Within r2SCAN, a Zn atom (bonded to 4 O; to 3 O without the defect; 3.20 Å from the defect) at an O vacancy (charge +2; the missing O was bonded to 3 Ga; nearest metals Ga at 2.3 Å, Ga at 2.6 Å, Ga at 2.8 Å, Ga at 2.8 Å and Zn at 2.9 Å) in amorphous mixed oxide of indium, gallium and zinc in the atomic proportions 1:3:2 (remark: not checked against measurements; a learned potential made the glass; without the cell's charged background, about 0.2 eV higher per unit of positive charge; with the core hole its sign may differ) is found to have an initial-state ΔBE(Zn 1s) vs. the Zn mean in the defect-free film of 0.57 eV and a Zn 1s BE shift (initial state only, same atom, defective minus pristine) of -0.02 eV.
A Zn atom (neighbours O at 2.04, 2.07, 2.08 and 2.11 Å; H at 1.71 Å; nearest metal Zn at 2.66 Å; 1.71 Å from the defect) at interstitial H (charge -1; as H on metal; nearest metals Zn at 1.7 Å, In at 1.9 Å, Zn at 2.4 Å, In at 3.1 Å and Ga at 3.5 Å) in amorphous InGaZnO4 was studied in r2SCAN (remark: not checked against measurements; a learned potential made the glass; usually not the lowest form at this charge; without the cell's charged background, about 0.2 eV higher per unit of positive charge; with the core hole its sign may differ), where its initial-state ΔBE(Zn 1s) vs. the Zn mean in the defect-free film equals 0.14 eV and its Zn 1s BE shift (initial state only, same atom, defective minus pristine) equals -0.32 eV.
A Zn atom (bonded to 3 O; to 4 O without the defect; 1.53 Å from the defect) at an O vacancy holding one H (charge -1; as H on metal; the missing O was bonded to 2 Ga and 1 Zn; nearest metals Ga at 1.4 Å, Zn at 1.5 Å, Ga at 2.1 Å, Zn at 3.1 Å and Ga at 3.3 Å) in Ga-Zn-O in the amorphous phase (Ga:Zn at. ratio 2:1) was studied in r2SCAN (remark: not checked against measurements; a learned potential made the glass; metals trap two of the electrons, and in HSE06 such forms are almost never as stable as charge +1; without the cell's charged background, about 0.2 eV higher per unit of positive charge; with the core hole its sign may differ), where its initial-state ΔBE(Zn 1s) vs. the Zn mean in the defect-free film equals 0.12 eV and its Zn 1s BE shift (initial state only, same atom, defective minus pristine) equals 0.52 eV.
Within r2SCAN, a Zn atom (neighbours O at 1.93, 1.96, 2.16 and 2.30 Å; H at 1.65 Å; nearest metal Zn at 2.95 Å; 1.65 Å from the defect) at an O vacancy holding two H (charge +2; as one H on metal and a hydroxyl; the missing O was bonded to 1 In and 3 Zn; nearest metals Zn at 1.8 Å, In at 2.0 Å, Zn at 2.4 Å, Zn at 2.4 Å and In at 3.6 Å) in amorphous In-Ga-Zn oxide (In:Ga:Zn = 5:1:6) (remark: not checked against measurements; a learned potential made the glass; includes a lasting rearrangement of the glass; without the cell's charged background, about 0.2 eV higher per unit of positive charge; with the core hole its sign may differ) is found to have an initial-state ΔBE(Zn 1s) vs. the Zn mean in the defect-free film of 0.39 eV and a Zn 1s BE shift (initial state only, same atom, defective minus pristine) of 0.73 eV.